Simulation summary

SevenNet-0 (machine-learned potential) gives monoclinic CdHg4Se2Te3 (C2/m, no. 12) a lowest optical phonon frequency at Γ (imaginary shown as negative) of -51.46 cm⁻¹. PET-OMat-S (machine-learned potential) gives monoclinic Sr2Pt6Sn (C2/m, no. 12) a lowest optical phonon frequency at Γ (imaginary shown as negative) of 60.46 cm⁻¹. MACE-MPA-0 (machine-learned potential) gives hcp copper (P63/mmc, no. 194) a lowest optical phonon frequency at Γ (imaginary shown as negative) of 105.1 cm⁻¹. PET-OMat-S (machine-learned potential) gives cubic ScRuCuSn (F-43m, no. 216) a lowest optical phonon frequency at Γ (imaginary shown as negative) of 104.6 cm⁻¹.